Calculated properties

- orthorhombic As₂CdF₁₂O₄S₂ in Fdd2, No. 43: r2SCAN with spin–orbit coupling valence spin splitting 0.00 meV, conduction spin splitting 0.00 meV
- orthorhombic NiPaS₃Tl in Cmcm, No. 63: r2SCAN with spin–orbit coupling valence spin splitting 0.00 meV, valence spin splitting coefficient α 0.00 eV Å, conduction spin splitting 0.00 meV, conduction spin splitting coefficient α 0.00 eV Å
- C8H11ClN4S in P-1: r2SCAN with spin–orbit coupling valence spin splitting 0.00 meV, valence spin splitting coefficient α 0.00 eV Å, conduction spin splitting 0.00 meV, conduction spin splitting coefficient α 0.00 eV Å
- cubic CdH₆IrLi in F-43m, No. 216: r2SCAN with spin–orbit coupling valence spin splitting 27 meV, conduction spin splitting 0.00 meV, conduction spin splitting coefficient α 0.07 eV Å
- orthorhombic As₄K₇Nb in Pmn2₁, No. 31: r2SCAN with spin–orbit coupling valence spin splitting 12 meV, valence spin splitting coefficient α 0.11 eV Å, conduction spin splitting 0.00 meV
- cubic C₆Cs₂N₆RuZn in Fm-3m, No. 225: r2SCAN with spin–orbit coupling valence spin splitting 0.00 meV, valence spin splitting coefficient α 0.00 eV Å, conduction spin splitting 0.00 meV, conduction spin splitting coefficient α 0.00 eV Å
- monoclinic AsAuKS₃ in C2/m, No. 12: r2SCAN with spin–orbit coupling valence spin splitting 0.00 meV, valence spin splitting coefficient α 0.00 eV Å, conduction spin splitting 0.00 meV, conduction spin splitting coefficient α 0.00 eV Å
- hexagonal BMg₃N₃ in P6₃/mmc, No. 194: r2SCAN with spin–orbit coupling valence spin splitting 0.00 meV, valence spin splitting coefficient α 0.00 eV Å, conduction spin splitting 0.00 meV, conduction spin splitting coefficient α 0.00 eV Å
- tetragonal Br₂CeS₂Tl₂ in I4/mmm, No. 139: r2SCAN with spin–orbit coupling valence spin splitting 0.00 meV, valence spin splitting coefficient α 0.00 eV Å, conduction spin splitting 0.00 meV, conduction spin splitting coefficient α 0.00 eV Å
- triclinic C₁₃H₁₁ClN₂O₂ in P-1, No. 2: r2SCAN with spin–orbit coupling valence spin splitting 0.00 meV, valence spin splitting coefficient α 0.00 eV Å, conduction spin splitting 0.00 meV, conduction spin splitting coefficient α 0.00 eV Å
- tetragonal F₄FrHgRb in I4mm, No. 107: r2SCAN with spin–orbit coupling valence spin splitting 1 meV, valence spin splitting coefficient α 0.07 eV Å, conduction spin splitting 0.00 meV
- triclinic C₂₂H₁₈N₂O₄ in P-1, No. 2: r2SCAN with spin–orbit coupling valence spin splitting 0.00 meV, valence spin splitting coefficient α 0.00 eV Å, conduction spin splitting 0.00 meV, conduction spin splitting coefficient α 0.00 eV Å
- orthorhombic ordered K₁.₅Na₁.₅NO₄ in Pbcn, No. 60: r2SCAN with spin–orbit coupling valence spin splitting 0.00 meV, valence spin splitting coefficient α 0.00 eV Å, conduction spin splitting 0.00 meV, conduction spin splitting coefficient α 0.00 eV Å
- triclinic K₄P₂PdS₈ in P-1, No. 2: r2SCAN with spin–orbit coupling valence spin splitting 0.00 meV, valence spin splitting coefficient α 0.00 eV Å, conduction spin splitting 0.00 meV, conduction spin splitting coefficient α 0.00 eV Å
- alpha-Cu₇PSe₆: r2SCAN with spin–orbit coupling valence spin splitting 0.00 meV, conduction spin splitting 6 meV, conduction spin splitting coefficient α 0.17 eV Å
- triclinic C₁₂H₁₆N₂O₁₂ in P-1, No. 2: r2SCAN with spin–orbit coupling valence spin splitting 0.00 meV, valence spin splitting coefficient α 0.00 eV Å, conduction spin splitting 0.00 meV, conduction spin splitting coefficient α 0.00 eV Å
- YAtCl2 in C2/m: r2SCAN with spin–orbit coupling valence spin splitting 0.00 meV, valence spin splitting coefficient α 0.00 eV Å, conduction spin splitting 0.00 meV, conduction spin splitting coefficient α 0.00 eV Å
- trigonal CsInO₈S₂ in P-3, No. 147: r2SCAN with spin–orbit coupling valence spin splitting 0.00 meV, valence spin splitting coefficient α 0.00 eV Å, conduction spin splitting 0.00 meV, conduction spin splitting coefficient α 0.00 eV Å
- trigonal AgCl₆CsTi in P312, No. 149: r2SCAN with spin–orbit coupling valence spin splitting 12 meV, valence spin splitting coefficient α 0.05 eV Å, conduction spin splitting 0.00 meV
- tetragonal Al₂GeN₄Zn in I-42m, No. 121: r2SCAN with spin–orbit coupling valence spin splitting 0.00 meV, conduction spin splitting 0.00 meV
- Rb3VO(CO3)(O2)2 in Cm: r2SCAN with spin–orbit coupling valence spin splitting 0.00 meV, conduction spin splitting 0.00 meV
- monoclinic ClO₄SeY in C2/m, No. 12: r2SCAN with spin–orbit coupling valence spin splitting 0.00 meV, valence spin splitting coefficient α 0.00 eV Å, conduction spin splitting 0.00 meV, conduction spin splitting coefficient α 0.00 eV Å
- monoclinic Cl₅Cs₆F in C2/m, No. 12: r2SCAN with spin–orbit coupling valence spin splitting 0.00 meV, valence spin splitting coefficient α 0.00 eV Å, conduction spin splitting 0.00 meV, conduction spin splitting coefficient α 0.00 eV Å
- C9H9Cl3 in P-1: r2SCAN with spin–orbit coupling valence spin splitting 0.00 meV, valence spin splitting coefficient α 0.00 eV Å, conduction spin splitting 0.00 meV, conduction spin splitting coefficient α 0.00 eV Å